{"compound": "dissociation of adsorbed MoO2I2 into adsorbed MoO2I and I on B-precovered Mo(321) (16.2 B atoms per nm²)", "system": "1.11 nm² surface supercell", "method": "harmonic transition-state theory on RPBE//rev-vdW-DF2", "remark": "it may split as it lands; the search may have missed a lower arrangement of the layer; no saddle was found on the path; may be too fast, as any rise to the separated fragments isn't counted", "lg(k_fwd/s⁻¹) at 200 °C": 13.0, "lg(k_fwd/s⁻¹) at 300 °C": 13.1, "lg(k_fwd/s⁻¹) at 400 °C": 13.1}
{"compound": "reaction Ru(cymene)(tmm)* → Ru(cyclo[C(CH(CH3)2)CHCHC(CH2)CHCH])(tmm)* + H* on Ru(0001) precovered with 1.9 tmm per nm²", "system": "1.59 nm² cell, cymene: p-cymene, tmm: trimethylenemethane", "method": "harmonic transition-state theory on r2SCAN+rVV10//rev-vdW-DF2", "remark": "the same calculation in rev-vdW-DF2 missed its lab check on clean surfaces' barriers; the barrier may be too high, as the path starts above the reactants' lowest state; may be too fast, as any rise to the separated fragments isn't counted", "lg(k_fwd/s⁻¹) at 200 °C": 9.1, "lg(k_fwd/s⁻¹) at 300 °C": 9.6, "lg(k_fwd/s⁻¹) at 400 °C": 9.9}